Computed values

Within PBE0-D3(BJ), the gas-phase reaction Mo(NtBu)2(OiPr)2 → Mo(NtBu)2H(OiPr) + Me2CO (remark: not checked against measurements) is found to have a ΔH‡_298K for a single step of 149.0 kJ/mol and a STS − S_reactants at 298 K and 1 bar, single step of 2 J/(mol K).

Within harmonic transition-state theory on rev-vdW-DF2, SiH4(ads) → SiH3(ads) + H(ads) on Si-terminated tetragonal MoSi2(112) (remark: this method missed its lab check on barriers) is found to have a log10 of the forward rate coefficient in s⁻¹ at 200 °C of 6.4, a log10 of the forward rate coefficient in s⁻¹ at 300 °C of 7.2, a log10 of the forward rate coefficient in s⁻¹ at 400 °C of 7.7, a log10 kb (s⁻¹ per site, unit coverages) at 300 °C of -1.0 and a log10 of the reactive sticking coefficient at 300 °C of -4.5.